RPBE ΔSCF on r2SCAN+rVV10 geometries run on clean TiN(100), C atom (bonded to 3 H and O) of intact adsorbed SiMe3(OMe), adsorbed at a surface density of 0.86 × 10¹⁴ per cm² (remark: not checked against measurements; the hole is probably overscreened in this small cell) finished: core-level C 1s binding-energy shift (relative to C bonded to 3 H and O in gaseous SiMe3(OMe), after adding the adsorbate-free surface's work function) = -1.80 eV
rev-vdW-DF2 run on orthorhombic tungsten(IV) oxide (remark: not checked against measurements) finished: harmonic enthalpy of formation at 298 K (from solid W and O2 gas at 1 bar) = -2.067 eV/atom
transition-state theory with Eckart tunneling on r2SCAN-D4//ωB97X-D3(BJ) run on protonolysis reaction Al(CH₃)₂Cl(g) + N₂H₄(g) → Al(NH₂NH)(CH₃)Cl(g) + CH₄(g) (remark: the same calculation in ωB97M-V missed its lab check on rates) finished: log10 of the rate constant in cm³ molecule⁻¹ s⁻¹ (100 °C, high-pressure limit) = -14.4, log10 of the rate constant in cm³ molecule⁻¹ s⁻¹ (200 °C, high-pressure limit) = -14.4, log10 of the rate constant in cm³ molecule⁻¹ s⁻¹ (300 °C, high-pressure limit) = -14.3, log10 of the rate constant in cm³ molecule⁻¹ s⁻¹ (400 °C, high-pressure limit) = -14.3
r2SCAN+rVV10 run on Mg-substituted wurtzite Al₀.₆₇Sc₀.₃₃N, 18.8% on cation sites, with 6.25% of N sites vacant to compensate, fully relaxed, single Al₂₃Sc₁₆Mg₉N₄₅ SQS finished: density = 3.123 g/cm³, effective polar phonon frequency (perpendicular to c) = 576 cm-1, effective polar phonon frequency (along c) = 412 cm-1
ωB97M-V//ωB97X-D3(BJ) run on the gas-phase ion-pair formation e⁻ + SiFI3 → SiI3⁺ + F⁻ + e⁻ (remark: not checked against measurements) finished: thermochemical threshold energy at 0 K = 10.07 eV
rev-vdW-DF2 run on breakdown of adsorbed Al(N(CH₃)₂)2Br into surface-bound Al(N(CH₃)₂)Br and N(CH₃)₂ fragments on the aluminum-terminated (110) face of Al₃Ta (remark: this method missed its lab check) finished: activation barrier from the adsorbed reactant = 0.96 eV, energy of the transition state relative to the gas-phase reactant = -2.19 eV
HSE06 on r2SCAN geometries run on amorphous In-Zn oxide (In:Zn = 5:1), H atom (neighbours Zn at 1.72 Å (which has 3 O), In at 2.10 Å (5 O); nearest O at 2.60 and 2.63 Å; H at 1.74 Å) with the most spin in its sphere at an O vacancy holding two H (charge +1; as two H on metals; the missing O was bonded to 4 In and 1 Zn; nearest metals Zn at 1.9 Å, In at 2.4 Å, In at 2.6 Å, In at 2.8 Å and In at 2.8 Å) (remark: a learned potential made the glass; the structure isn't a minimum in HSE06; this form is never the stable one in HSE06) finished: isotropic ¹H hyperfine coupling = 660 MHz, principal ¹H hyperfine value (smallest in size) = 657 MHz, principal ¹H hyperfine value (middle in size) = 659 MHz, principal ¹H hyperfine value (largest in size) = 663 MHz
r2SCAN+rVV10//rev-vdW-DF2 run on SiCH₃ on the Al-terminated (001) surface of θ-phase CuAl₂ (remark: the same calculation in rev-vdW-DF2 missed its lab check) finished: formation energy (against CH4(g), SiH4(g) and H2(g)) = -0.03 eV
DFT-r2SCAN run on amorphous Ga₂O₃ (a-Ga₂O₃), O atom (bonded to 3 Ga at 1.86 to 2.00 Å), quenched structure 1, no defects (remark: such values missed their lab check; a learned potential made the glass) finished: quadrupole coupling C_Q of ¹⁷O = 6.34 MHz, field-gradient asymmetry η = 0.31
B3LYP-D4/C-PCM run on Si–Ge bond cleavage in Si(GeH₃)(OH)₂-GeH₃ (a cluster model of SiGe) by F⁻ in aqueous solution, 3 extra explicit H2O, [etchant] = 1 M, associative pathway (remark: this method missed its lab check; ωB97M-V's barriers for Ge and SiGe are far above those from measured etch rates) finished: Gibbs energy rise at 25 °C (between the two points that set ωB97M-V's barrier) = 51.6 kJ/mol
DFT-r2SCAN run on amorphous In-Ga oxide (In:Ga = 1:5), O atom (bonded to 1 In and 2 Ga; 2.64 Å from the defect) at an O vacancy holding one H (charge -1; as H on metal; the missing O was bonded to 3 Ga; nearest metals Ga at 2.1 Å, Ga at 2.2 Å, Ga at 2.3 Å, Ga at 3.1 Å and Ga at 3.7 Å) (remark: such values missed their lab check; a learned potential made the glass; metals trap two of the electrons, and in HSE06 such forms are almost never as stable as charge +1; includes a lasting rearrangement of the glass) finished: quadrupole coupling C_Q of ¹⁷O = 6.72 MHz, field-gradient asymmetry η = 0.49
PBEsol on r2SCAN geometries run on Ru [Fm-3m], interstitial N at the coherent twin boundary on (111) (remark: not checked against measurements) finished: segregation energy (on the lowest site in the fault, negative if bound) = 0.856 eV, segregation energy (on the lowest site near the fault, negative if bound) = 0.047 eV